| crystal | space group | case | functional | remark | result |
|---|---|---|---|---|---|
| InGaPAs | Pmm2 | - | PBE+D3 | - | calculated gap between filled and empty levels 0.185 eV |
| Al2AsSb | R3m | - | DFT-PBE | - | calculated smallest direct gap 0.468 eV |
| intermetallic SmPd2Ga2 | I4/mmm | (100) surface plane, 4.1 Å thick | DFT (LDA) | doubtful | density of states within about 0.2 eV of the Fermi level 2.479 states/eV per atom |
| InGaO3 | P1 | Al substituting for Ga (4-fold site), 1 in 6 | DFT-PBE | - | lattice constant a 3.212 Å; lattice constant b 6.454 Å; lattice constant c 6.431 Å; mean distance from the doped site to its 4 nearest neighbours 1.834 Å; change in volume per atom -0.976 % |
| Ti2CN | P4/mmm | (110) surface, 4.2 Å film | DFT-PBEsol | - | mean distance to the nearest neighbour 2.056 Å; distance between the film's outermost nuclei 2.205 Å; shortest distance between two atoms 2.022 Å |
| ZrTiSi2 (zirconium titanium silicide) | - | (100)-oriented slab, thickness ≈ 8 Å, indices referred to the ordered cell, V substituted for the outermost Ti | hybrid DFT (HSE06) | - | magnetic moment 0.31 μB/atom |
| Hf2ZrS6 (hafnium zirconium sulfide) | C2/m | two-dimensional crystal, 2-layer | HSE06@PBE | - | ionization potential 6.87 eV |
| boron nitride | Fmm2 | two-dimensional crystal, 3-layer | non-SCC DFTB+LJ (tight binding) | - | electron effective mass 0.52 m_e |
| Ba3CaF4Cl4 | I4mm | - | WC | - | volume 21.6 Å³/atom |
| intermetallic MgAg2Cd | Fm-3m | neutral antisite Mg on the Cd sublattice, relative to the pure elements, supercell of 32 atoms | r2SCAN+rVV10 | doubtful: it includes the strain energy of another functional's geometry | formation energy -0.23 eV |
| WMoGeSi3 | P4mm | neutral antisite Si on the W sublattice, periodic cell with 24 atoms | DFT (LDA) | - | density of states within about 0.4 eV of the Fermi level 0.283 states/eV per atom |
| ZrSnGeSiO8 | Pm | - | hybrid DFT (HSE06) | doubtful: it includes the strain energy of another functional's geometry | energy of mixing from Sn2GeSiO8 and Zr2GeSiO8 in the Pm structure 2.785 meV/atom |
| ZrTi3O8 | C222 | Ta substituting for Ti (site 2 of 2), 16.7% Ta | PBEsol0 | - | calculated widest gap near the Fermi level 3.658 eV; calculated gap between filled and empty levels 0.000 eV |
| TiGeSi | C2/c | - | DFT-PBEsol | - | shortest distance between two atoms 2.553 Å |
| Cd2Hg2SeTe3 | P3m1 | As at the Se position, site fraction 1/4 | DFT-PBEsol | - | substitution energy 1.10 eV |
| CdHfCl6 (cadmium hafnium chloride) | R3 | - | PBE+D3(BJ) | doubtful | electron effective mass 1.39 m_e |
| Hf3Ge2SiN8 | C2/m | - | HSE06@PBE | - | calculated band gap 2.33 eV |
| RhTaO4 (rhodium tantalum oxide) | I4_1md | (110) surface plane, 7.1 Å thick | BLYP | doubtful: it includes the strain energy of another functional's geometry | surface energy 1.11 J/m2 |
| intermetallic IrCu7 | P4/mmm | neutral Ir vacancy, Cu-rich environment, 32 atoms per supercell | DFT-PBEsol | - | formation energy 1.29 eV |
| Ga3AlAs4 (gallium aluminum arsenide) | P3m1 | neutral antisite Ga on the Al sublattice, periodic cell with 32 atoms | DFT-PBEsol | - | mean outward shift of the defect site's first shell of neighbours 0.006 Å; largest shift of a host atom 0.010 Å |
| InGaAl2N4 (indium gallium aluminum nitride) | P-42m | neutral Ga vacancy, periodic cell with 32 atoms | AM05 | - | calculated widest gap near the Fermi level 1.472 eV; calculated gap between filled and empty levels 0.000 eV |
| SiAl7 | P4/mmm | neutral Al-on-Si antisite, 32-atom cell | DFT-PBE | - | density of states within about 0.4 eV of the Fermi level 0.368 states/eV per atom |
| In3Ga2AlP6 | Cm | N substituting for P (site 4 of 6), 1 in 18 | DFT-PBE | - | lattice constant a 14.88 Å; lattice constant b 4.002 Å; lattice constant c 9.573 Å; mean distance from the doped site to its 4 nearest neighbours 2.197 Å; change in volume per atom -2.801 % |
| La3LuN4 | Pm-3m | - | PET-OMat-S+D3(BJ) (machine-learned potential) | - | bulk modulus 135 GPa |
| HfZrS2Se2 | P3m1 | (0001) biaxial strain, ε∥ = +2.4% | PBE+D3(BJ) | - | lattice constant a 3.759 Å; lattice constant c 11.69 Å |
| ilmenite-type zinc metatitanate | R-3 | - | DFT-PBE | - | volume 10.7 Å³/atom |
| ScAlGaN3 (scandium aluminum gallium nitride) | C2/c | (010) surface plane, 4.6 Å thick | DFT (r2SCAN) | doubtful: it includes the strain energy of another functional's geometry | surface energy 2.25 J/m2 |
| vacancy-ordered double perovskite cesium hexachloroplumbate(IV) | - | (110) surface plane, 7.7 Å thick | HSE06@PBE | - | calculated band gap 2.79 eV |
| NaLiY2Se4 (sodium lithium yttrium selenide) | C2/m | (010) surface plane, 10.1 Å thick | DFT-PBEsol | - | calculated band gap 1.37 eV |
| Lu4S5O | C2 | (100) surface plane, 14.7 Å thick | DFT-PBEsol | - | ionization potential 5.60 eV |
| Al2PAs | R3m | (11-20) surface plane, 5.9 Å thick | hybrid DFT (HSE06) | - | calculated band gap 0.94 eV |
| SiSe2 | I-42d | (110) surface, 6.0 Å film | AM05 | - | electron affinity 4.24 eV |